Computed values

With HSE06, we obtain for ordered MgSe$_{0.4}$S$_{0.4}$Te$_{0.2}$ [Cm] a mixing energy relative to Mg$_{5}$Se$_{4}$Te and Mg$_{5}$S$_{4}$Te in the I4/m structure of 5.078 meV atom⁻¹.